r²SCAN gives melt-quenched amorphous (SiO2)0.821(TiO2)0.154(Al2O3)0.026 (remark: a learned potential made the glass) an εs of 4.78.

r²SCAN gives melt-quenched amorphous (SiO2)0.717(Al2O3)0.121(BaO)0.127(Y2O3)0.035 (remark: a learned potential made the glass) an εs of 6.39.

r²SCAN gives melt-quenched amorphous (SiO2)0.75(B2O3)0.144(Na2O)0.106 (remark: a learned potential made the glass) an εs of 4.78.

r²SCAN predicts that amorphous Ge50Sb13S21Se16 (remark: a learned potential made the glass) has an εs of 19.6.